h-boron nitride (P63/mmc, hexagonal), Al at the B position adjacent to Al at the B position, at the measured lattice, charge +1, spin 1/2, about C2 symmetry, nucleus: B with 3 N at 1.42 to 1.47 Å, 2.88 Å from the atom with the most spin, mean of 2 alike; hybrid DFT (HSE06) (remark: in a test radical the isotropic part was over 25% off the all-electron value); boron-11 hyperfine tensor eigenvalue closest to zero -2.90 MHz; ¹¹B principal hyperfine component A_2 (intermediate in magnitude) -4.60 MHz; ¹¹B principal hyperfine component A_zz (largest in magnitude) -5.10 MHz; core spin-polarisation contribution to the ¹¹B Fermi contact term -0.09 MHz